First-principles data

## Rb6CdF8 [#225]
r2SCAN results
rubidium electric field gradient (V_zz): 5.67 ×10²¹ V/m²
EFG asymmetry parameter η at the Rb site: 0.70
size of the Rb NMR quadrupolar coupling C_Q: 18.3 MHz
highest Rb NQR frequency: 9.86 MHz
cadmium electric field gradient (V_zz): 0.00 ×10²¹ V/m²

## HfNi4Al [F-43m]
r2SCAN results
hafnium electric field gradient (V_zz): 0.00 ×10²¹ V/m²
nickel electric field gradient (V_zz): -4.62 ×10²¹ V/m²
EFG asymmetry parameter η at the Ni site: 0.00
size of the Ni NMR quadrupolar coupling C_Q: 18.1 MHz
highest Ni NQR frequency: 9.04 MHz
aluminum electric field gradient (V_zz): 0.00 ×10²¹ V/m²

## Y3RhPt2GaSn2 [#38]
r2SCAN results
tin electric field gradient (V_zz): -5.00 ×10²¹ V/m²
EFG asymmetry parameter η at the Sn site: 0.05

## Ba5Dy8Zn4O21 [I4/m]
r2SCAN results
zinc electric field gradient (V_zz): 3.73 ×10²¹ V/m²
EFG asymmetry parameter η at the Zn site: 0.30
size of the Zn NMR quadrupolar coupling C_Q: 11.0 MHz
highest Zn NQR frequency: 3.25 MHz

## AgMgF3 [#167]
r2SCAN results
fluorine electric field gradient (V_zz): 2.37 ×10²¹ V/m²
EFG asymmetry parameter η at the F site: 0.77

## TiNb2Zn6 [#191]
r2SCAN results
titanium electric field gradient (V_zz): -8.71 ×10²¹ V/m²
EFG asymmetry parameter η at the Ti site: 0.00
size of the Ti NMR quadrupolar coupling C_Q: 52.0 MHz
highest Ti NQR frequency: 11.1 MHz
niobium electric field gradient (V_zz): -19.9 ×10²¹ V/m²
EFG asymmetry parameter η at the Nb site: 0.00

## ordered Rb0.2K0.8Br [#139]
r2SCAN+rVV10 results
rubidium electric field gradient (V_zz): 0.99 ×10²¹ V/m²
EFG asymmetry parameter η at the Rb site: 0.00
size of the Rb NMR quadrupolar coupling C_Q: 3.20 MHz
highest Rb NQR frequency: 1.60 MHz

## Ta4ZnSiC2 [#187]
r2SCAN results
zinc electric field gradient (V_zz): -8.23 ×10²¹ V/m²
EFG asymmetry parameter η at the Zn site: 0.00
size of the Zn NMR quadrupolar coupling C_Q: 24.3 MHz
highest Zn NQR frequency: 7.29 MHz
silicon electric field gradient (V_zz): -4.09 ×10²¹ V/m²
EFG asymmetry parameter η at the Si site: 0.00

## Rb2Li2HfS4 [#12]
r2SCAN results
rubidium electric field gradient (V_zz): -4.18 ×10²¹ V/m²
EFG asymmetry parameter η at the Rb site: 0.19
size of the Rb NMR quadrupolar coupling C_Q: 13.5 MHz
highest Rb NQR frequency: 6.79 MHz
lithium electric field gradient (V_zz): -0.047 ×10²¹ V/m²
EFG asymmetry parameter η at the Li site: 0.24

## ordered Ba0.5Ca0.5As [#189]
r2SCAN+rVV10 results
barium electric field gradient (V_zz): -5.38 ×10²¹ V/m²
EFG asymmetry parameter η at the Ba site: 0.10
size of the Ba NMR quadrupolar coupling C_Q: 30.7 MHz
highest Ba NQR frequency: 15.4 MHz
calcium electric field gradient (V_zz): -1.07 ×10²¹ V/m²
EFG asymmetry parameter η at the Ca site: 0.61

## Sr2Pt3Sn [#166]
r2SCAN results
strontium electric field gradient (V_zz): 0.81 ×10²¹ V/m²
EFG asymmetry parameter η at the Sr site: 0.00
size of the Sr NMR quadrupolar coupling C_Q: 6.01 MHz
highest Sr NQR frequency: 1.00 MHz
tin electric field gradient (V_zz): 3.06 ×10²¹ V/m²
EFG asymmetry parameter η at the Sn site: 0.00

## Cr5SnSe8 [#8]
r2SCAN results
tin electric field gradient (V_zz): 4.72 ×10²¹ V/m²
EFG asymmetry parameter η at the Sn site: 0.24

## Na2HgI4 [#227]
r2SCAN+rVV10 results
sodium electric field gradient (V_zz): 0.22 ×10²¹ V/m²
EFG asymmetry parameter η at the Na site: 0.00
size of the Na NMR quadrupolar coupling C_Q: 0.554 MHz
highest Na NQR frequency: 0.277 MHz
mercury electric field gradient (V_zz): 0.00 ×10²¹ V/m²
iodine electric field gradient (V_zz): 46.7 ×10²¹ V/m²

## Sr2ScNi9 [#166]
r2SCAN results
strontium electric field gradient (V_zz): -2.89 ×10²¹ V/m²
EFG asymmetry parameter η at the Sr site: 0.00
size of the Sr NMR quadrupolar coupling C_Q: 21.3 MHz
highest Sr NQR frequency: 3.55 MHz
scandium electric field gradient (V_zz): 3.76 ×10²¹ V/m²
EFG asymmetry parameter η at the Sc site: 0.00

## Cd2GeBr6 [#162]
r2SCAN+rVV10 results
bromine electric field gradient (V_zz): -3.51 ×10²¹ V/m²
EFG asymmetry parameter η at the Br site: 0.02
size of the Br NMR quadrupolar coupling C_Q: 26.2 MHz
highest Br NQR frequency: 13.1 MHz

## GeTeSe [#11]
r2SCAN+rVV10 results
selenium electric field gradient (V_zz): 8.23 ×10²¹ V/m²
EFG asymmetry parameter η at the Se site: 0.73